Calculations on VMoC2 (P63/mmc, #194) with hybrid DFT (HSE06) (remark: doubtful: it includes the strain energy of another functional's geometry) yield an enthalpy of formation of -0.21 eV per atom.
Calculations on ZnLiCl3 (Cmc21, #36) with rVV10 yield an enthalpy of formation of -1.60 eV per atom.
Calculations on LaIn2Al (P4/mmm) with DFT (PBEsol) yield an enthalpy of formation of -0.43 eV per atom.
With DFT (r2SCAN), we obtain for Ga2In2PAs3 (R3m, #160) an enthalpy of formation of -0.38 eV per atom.
Calculations on FrRbLuInI6 (F-43m) with PET-MAD-S 1.6 (machine-learned potential) yield an enthalpy of formation of -1.55 eV per atom.
With r2SCAN+D3(BJ), we obtain for ZnCdSSe (P3m1, #156) an enthalpy of formation of -0.84 eV per atom.
With DFT (PBEsol), we obtain for ScNb4Cu (P4/mmm) an enthalpy of formation of 0.13 eV per atom.
Calculations on NiSr2Si3 (Pmm2, #25) with hybrid DFT (HSE06) yield an enthalpy of formation of -0.49 eV per atom.
With DFT (PBEsol), we obtain for Nb6AlGa (Pm-3) an enthalpy of formation of -0.20 eV per atom.
With DFT (r2SCAN), we obtain for layered perovskite MgRb2F4 an enthalpy of formation of -3.37 eV per atom.
Calculations on SnGe3C6 (I-4m2) with DFT (r2SCAN) yield an enthalpy of formation of 0.86 eV per atom.
Calculations on PbSr4Te5 (I4/m, #87) with DFT (PBEsol) yield an enthalpy of formation of -1.46 eV per atom.
Calculations on Co4Pt5 (I4/mmm) with MACE-MPA-0 (machine-learned potential) yield an enthalpy of formation of -0.08 eV per atom.
Calculations on P2O2S (P-3m1, #164) with DFT (r2SCAN) yield an enthalpy of formation of -0.56 eV per atom.
With DFT (LDA), we obtain for MgLa2Ca (P4/mmm, #123) (remark: doubtful: it includes the strain energy of another functional's geometry) an enthalpy of formation of -0.01 eV per atom.
With rVV10, we obtain for TiHf3SSe7 (P3m1) an enthalpy of formation of -1.27 eV per atom.
Calculations on Ta3ZrSi3GeTe4 (Cm, #8) with SOGGA11 (remark: doubtful: it includes the strain energy of another functional's geometry) yield an enthalpy of formation of -0.54 eV per atom.
With DFT (r2SCAN), we obtain for Ge3Sn (R3m) an enthalpy of formation of 0.05 eV per atom.
Calculations on Li3SbSe3S (Cm, #8) with DFT (PBEsol) yield an enthalpy of formation of -0.76 eV per atom.
With DFT (r2SCAN), we obtain for SnGeSi (P3m1, #156) an enthalpy of formation of 0.12 eV per atom.
With SCAN+rVV10, we obtain for CrB-type vanadium monoboride (Cmcm, #63) an enthalpy of formation of -0.89 eV per atom. As measured, VB (Cmcm) has a formation enthalpy of -138.49 kJ/mol (298 K).
With optB88-vdW, we obtain for MgZnO2 (Cm) an enthalpy of formation of -2.45 eV per atom.
With PET-MAD-S 1.6+D3(BJ) (machine-learned potential), we obtain for La2SSe2 (Immm) an enthalpy of formation of -2.33 eV per atom.
Calculations on ScGaSeTe2 (R-3m, #166) with SevenNet-l3i5 (machine-learned potential) (remark: doubtful: it includes the strain energy of another functional's geometry) yield an enthalpy of formation of -0.79 eV per atom.